First-principles data

## BHOC(CH3)(CHC(CH3)(O)) adsorbate on Pt(111)
r2SCAN+rVV10//rev-vdW-DF2 results
remark: the same calculation in rev-vdW-DF2 missed its lab check
formation energy ΔE_f with respect to gaseous BH3, H2O, CH4 and H2: 2.20 eV

## CH3C(CH3)NCHCH* on Al-terminated NiAl(100)
optB88-vdW//rev-vdW-DF2 results
remark: the same calculation in rev-vdW-DF2 missed its lab check
formation energy w.r.t. CH4(g) + NH3(g) + H2(g): 3.09 eV

## Mo(NH3)P(PF3)3/β-Mo2N(001) (mixed Mo/N termination)
optB88-vdW//rev-vdW-DF2 results
remark: the same calculation in rev-vdW-DF2 missed its lab check; some starts fell apart, so it may be short-lived
formation energy relative to Mo(s), HF(g), PH3(g), NH3(g) and H2(g): -10.58 eV

## CH3CH(CH2)CH3 adsorbed on Al/Cu-terminated η2-CuAl(001) (axes b < c < a)
optB88-vdW//rev-vdW-DF2 results
remark: the same calculation in rev-vdW-DF2 missed its lab check
ΔE_form (ref. CH4(g) and H2(g)): 1.58 eV

## interstitial H near the interfaces of ZrO2 over SiO2 on Si(001), 0.7 Å into the amorphous SiO2 from interface 2, the first interface of SiO2 with ZrO2, bonded to 1 O at charge +1, bonded to 2 Zr at charge -1, Fermi level at the VBM of Si, against H2 molecules
DFT-r2SCAN results
remark: one site in one model; its depth differs with its charge; not checked against measurements
E^f (q = -1): 0.59 eV

## adsorbed CHOH on a molybdenum (321) surface already covered with 1.2 ethylbenzene molecules per square nanometer, 1.67 nm² cell, PhEt: ethylbenzene
rev-vdW-DF2 results
remark: this method missed its lab check on clean surfaces
formation energy w.r.t. CH4(g) + H2O(g) + H2(g): 0.88 eV

## CH3CH(CH3)NCC adsorbed on Co/Si-terminated CoSi2(110)
RPBE//rev-vdW-DF2 results
remark: the same calculation in rev-vdW-DF2 missed its lab check
formation energy w.r.t. CH4(g) + NH3(g) + H2(g): 7.21 eV

## CHCCH on Ir(100)
rev-vdW-DF2 results
remark: this method missed its lab check
ΔE_form (ref. CH4(g) and H2(g)): 2.60 eV

## O adatom on Ru(0001) with a preadsorbed N,N′-dimethylacetamidinate coverage of 3.1 nm⁻², 1.59 nm² cell, Me-amd: N,N'-dimethylacetamidinate
r2SCAN+rVV10//rev-vdW-DF2 results
remark: the same calculation in rev-vdW-DF2 missed its lab check on clean surfaces
ΔE_form (ref. H2O(g) and H2(g)): -0.65 eV

## O_i near the a-Al2O3/a-InGaZn4O7 interface, 6.7 Å into the amorphous InGaZn4O7 from interface 1, bonded to 2 O at charge +2, bonded to 1 Ga + 1 In + 2 Zn at charge -2, Fermi level at the VBM of amorphous InGaZn4O7, against O2 molecules
HISS results
remark: one site in one model; not checked against measurements
E^f (q = +2): -1.95 eV
E^f (q = +1): -0.65 eV
E^f (q = 0): 0.54 eV
E^f (q = -1): 3.11 eV
E^f (q = -2): 4.65 eV

## interstitial H near the HfO2/Si(001) interface, 0.1 Å into the amorphous HfO2 from interface 2, the lower (001) face of Si against HfO2, bonded to 1 O at charge +1, bonded to 1 H at charge -1, Fermi level at the VBM of Si, against H2 molecules
HISS results
remark: one site in one model; the defect moves or rebonds away from this site; its depth differs with its charge; not checked against measurements
E^f (q = -1): 1.60 eV

## SiH3 adsorbed on the O-precovered (14.5 nm⁻²), Si-terminated (112) surface of tetragonal WSi2, 1.24 nm² of surface per periodic cell
rev-vdW-DF2 results
remark: this method missed its lab check on clean surfaces; the surface itself rearranges; the layer has a lower arrangement that the search missed; may include a further rebuilding of the surface
ΔE_form (ref. SiH4(g) and H2(g)): 0.04 eV

## Hf(N(CH3)2)2Cp(NH) adsorbed on Hf/N-terminated HfN(100)
r2SCAN+rVV10//rev-vdW-DF2 results
remark: the same calculation in rev-vdW-DF2 missed its lab check
E_f (vs. Hf(s), CH4(g), NH3(g), H2(g)): 3.88 eV

## Ga on Si's site near the interface of SiO2 on Si3N4, 1.1 Å into the amorphous SiO2 from interface 2, at a site bonded to 1 N + 3 O, Fermi level at the VBM of amorphous Si3N4, against α-Ga and Si
DFT-HSE06 results
remark: one site in one model; a hybrid's energy for a metal is a doubtful reference; not checked against measurements
E^f (q = 0): 4.41 eV
E^f (q = -1): 4.54 eV

## PH* on Al-terminated Ni2Al3(10-11)
optB88-vdW//rev-vdW-DF2 results
remark: the same calculation in rev-vdW-DF2 missed its lab check
ΔE_form (ref. PH3(g) and H2(g)): -1.40 eV

## molecular N2 interstitial defect in amorphous GaZnO (Ga/Zn = 2/1), adjacent to a void, where the charge 0 state is an N2 molecule with no metal bound to either N, Fermi energy at the conduction band edge, relative to gaseous N2
DFT-r2SCAN results
remark: a learned potential made the glass; not checked against measurements; without dispersion; one site in one model
defect formation energy E^f[X^q] for q = 0: 0.69 eV

## O_N centre near the interface of Al2O3-capped GaN(0001), 3.5 Å into the GaN from interface 2, the N face, (000-1), of GaN against Al2O3, at a site bonded to 4 Ga, Fermi level at the VBM of GaN, against O2 molecules and N2 molecules
DFT-r2SCAN results
remark: one site in one model; not checked against measurements
E^f (q = +1): -3.65 eV

## AlH(CH3) adsorbed on the I-precovered (5.2 nm⁻²), Al/Sc-terminated Al3Sc(111) surface, 1.16 nm² of surface per periodic cell
rev-vdW-DF2 results
remark: this method missed its lab check on clean surfaces
formation energy with respect to solid Al and gas-phase CH4: 0.01 eV

## Pt(CO) adsorbed on Si-terminated PtSi(011) (axes b < a < c) with 5.1 Cl per nm² adsorbed beforehand, 1.58 nm² of surface per periodic cell
RPBE//rev-vdW-DF2 results
remark: the same calculation in rev-vdW-DF2 missed its lab check on clean surfaces; the surface itself rearranges
E_f (vs. Pt(s), CH4(g), H2O(g), H2(g)): 2.16 eV
coverage-induced change in adsorption energy from the clean surface (positive if weaker): 1.09 eV

## H(ads) on CoAl(110) with Al/Co termination and 3.3 I(ads) per nm² already present, 0.91 nm² of surface per periodic cell
optB88-vdW//rev-vdW-DF2 results
remark: the same calculation in rev-vdW-DF2 missed its lab check on clean surfaces
reaction energy of formation from gaseous H2: -0.77 eV
coverage-induced change in adsorption energy from the clean surface (positive if weaker): -0.09 eV

## SiH3SiHSiH3 adsorbed on Si-terminated NbSi2(10-12) precovered with 6.5 Br per nm², 1.53 nm² cell
optB88-vdW//rev-vdW-DF2 results
remark: the same calculation in rev-vdW-DF2 missed its lab check on clean surfaces; the surface itself rearranges; the layer rearranges into a higher form than its reference, and a lower one may exist; an adsorbed state may be short-lived
ΔE_form (ref. SiH4(g) and H2(g)): 0.04 eV
coverage-induced change in adsorption energy from the clean surface (positive if weaker): 1.30 eV

## further Al atom added to Rh(211) with an existing Al coverage of 5.6 atoms nm⁻², 1.07 nm² of surface per periodic cell
r2SCAN+rVV10//rev-vdW-DF2 results
remark: the same calculation in rev-vdW-DF2 missed its lab check on clean surfaces; the slab's lower magnetic state isn't used
formation energy relative to Al(s): -1.45 eV
coverage-induced change in adsorption energy from the clean surface (positive if weaker): 0.77 eV

## SiH2CH3 adsorbed on Ru/Si-terminated CsCl-type RuSi(110) precovered with 2.1 tmm per nm², 0.97 nm² cell, tmm: trimethylenemethane
optB88-vdW//rev-vdW-DF2 results
remark: the same calculation in rev-vdW-DF2 missed its lab check on clean surfaces
formation energy w.r.t. CH4(g) + SiH4(g) + H2(g): -1.01 eV
coverage-induced change in adsorption energy from the clean surface (positive if weaker): 0.03 eV

## interstitial O near the interfaces of HfO2 over SiO2 on Si(001), 1.6 Å into the amorphous HfO2 from interface 2, the first interface of SiO2 with HfO2, bonded to 4 Hf at charge -2, Fermi level at the VBM of Si, against O2 molecules
HISS results
remark: one site in one model; not checked against measurements
E^f (q = -2): -2.14 eV

## SiH2CH3 adsorbed on Si-terminated tetragonal MoSi2(112) precovered with 6.5 CH3 per nm², 1.24 nm² of surface per periodic cell
optB88-vdW//rev-vdW-DF2 results
remark: the same calculation in rev-vdW-DF2 missed its lab check on clean surfaces; the surface itself rearranges; the layer has a lower arrangement that the search missed; may include a further rebuilding of the surface
formation energy w.r.t. CH4(g) + SiH4(g) + H2(g): 0.03 eV
coverage-induced change in adsorption energy from the clean surface (positive if weaker): 0.69 eV

## interstitial H near the interface of Al2O3 on cation-terminated In0.5Ga0.5As(001), 4.4 Å into the amorphous Al2O3 from interface 1, the upper cation-terminated (001) face of In0.5Ga0.5As against Al2O3, bonded to 1 O at charge +1, bonded to 1 Al at charge -1, Fermi level at the VBM of In0.5Ga0.5As, against H2 molecules
DFT-r2SCAN results
remark: one site in one model; not checked against measurements
E^f (q = 0): 2.21 eV
E^f (q = -1): 1.25 eV

## interstitial O near the Al2O3/Si(001) interface, 5.2 Å into the amorphous Al2O3 from interface 2, the lower (001) face of Si against Al2O3, bonded to 2 Al + 1 O at charge 0, bonded to 3 Al at charge -2, Fermi level at the VBM of Si, against O2 molecules
DFT-r2SCAN results
remark: one site in one model; its depth differs with its charge; not checked against measurements
E^f (q = -2): -2.39 eV

## Ti(CH3)Cl on a C54 TiSi2(131) surface terminated by both Si and Ti atoms (indexed with a < b < c)
r2SCAN+rVV10//rev-vdW-DF2 results
remark: the same calculation in rev-vdW-DF2 missed its lab check
E_f (vs. Ti(s), CH4(g), HCl(g), H2(g)): -3.31 eV

## Cl on O's site in amorphous In-Ga-Zn oxide (In:Ga:Zn = 3:1:1), at an O site originally bonded to In at 2.06 Å, In at 2.06 Å, In at 2.17 Å, Fermi level at the conduction band minimum, against ½Cl2 and ½O2
HSE06 (relaxed in HSE06) results
remark: a learned potential made the glass; not checked against measurements; one site in one model
defect formation energy E^f[X^q] for q = +1: 0.81 eV

## one added water molecule (whole or as two hydroxyls) in amorphous Ga-Zn oxide (Ga:Zn = 5:1), at a site beside a void where it rests at charge 0 as a whole molecule, with O bonded to Ga at 2.14 Å, Fermi level at the conduction band minimum, against water vapour
DFT-HSE06 results
remark: a learned potential made the glass; not checked against measurements, and a related check on crystals missed; without dispersion; one site in one model
defect formation energy E^f[X^q] for q = 0: -0.10 eV

## interstitial O in amorphous In-Ga oxide (In:Ga = 1:5), mean over 3 sites with 2 In + 1 Ga around the defect's anion, Fermi level at the conduction band minimum, against ½O2
DFT-HSE06 results
remark: a learned potential made the glass; not checked against measurements, and a related check on crystals missed
defect formation energy E^f[X^q] for q = -2: -1.90 eV

## interstitially incorporated H close to where the SiO2 film meets the 4H-SiC(1-100) substrate, depth 1.8 Å in amorphous SiO2 measured from interface 2, bonds to 1 O in the +1 charge state and to 1 O in the -1 state, Fermi energy at the VBM of 4H-SiC, referenced to molecular H2
DFT-HSE06 results
remark: one site in one model; involves a charge that breaks a bond of the interface's own; the H stays a proton, with its electrons on the stack's own atoms; not checked against measurements
E^f (q = 0): -0.02 eV
E^f (q = -1): 1.48 eV